DFT results

With AM05, we obtain for AgAl (R-3m) a resistivity times mean free path, ρλ (along c) of 11.98 10⁻¹⁶ Ω m².
Calculations on ordered LiBeAs₀.₅Sb₀.₅ (P6̄m2) with GGA-PBEsol yield a lowest optical phonon at the zone centre (negative if imaginary) of -121.6 cm⁻¹, a mean electronic relative permittivity of 13.93 and a long-wavelength refractive index (mean over directions) of 3.732.
Calculations on ordered ZnZr₀.₅Ti₀.₅O₃ (C2/m) (-1% biaxial strain in the (001) plane) with GGA-PBE yield a mean electron effective mass of 1.23 m_e.
With GGA-PBEsol, we obtain for ScInGa₂O₆ (R3) (remark: doubtful: it includes the strain energy of another functional's geometry) a formation energy of -2.23 eV/atom.
Calculations on Pd₅CdSe (P4/mmm) with GGA-PBEsol yield a volume of 15.9 Å³/atom.
With GGA-PBE, we obtain for HfNb2C3 (C2/m) (C2/m order with 39% unlike pairs) a formation energy of -0.76 eV/atom.
Calculations on GeAs₂S₂Te₂ (R3m) with vdW-DF-cx yield a mean electron effective mass of 0.14 m_e.
Calculations on TaRuIrCo (Pmmm) with r²SCAN yield a lattice constant a of 3.766 Å, a lattice constant b of 3.803 Å, a lattice constant c of 3.856 Å, a density of 16.03 g/cm³, a mean distance to the nearest neighbour of 2.676 Å and a shortest distance from Ir to its first shell of neighbours of 2.676 Å.
With r²SCAN, we obtain for Co₂RhNiP₂ (P6̄2m) (at 15 GPa) (remark: doubtful) a density of states within about 0.4 eV of the Fermi level of 0.708 states/eV per atom.
With DFT-LDA, we obtain for PbSiGe2 (Pmm2) (+6.75% shear strain between [100] and [001]) a density of states within about 0.2 eV of the Fermi level of 0.072 states/eV per atom, an energy relative to the unstrained cell of 17.28 meV/atom and a shear stress of 3.240 GPa.
With DFT-LDA, we obtain for Se₃Cl₂ (P2₁/c) (+2.4% uniaxial strain along [100], other dimensions held) a calculated band gap of 1.53 eV.
Calculations on Re2MoO9 (P4/mmm) with DFT-LDA yield a formation energy of -2.06 eV/atom.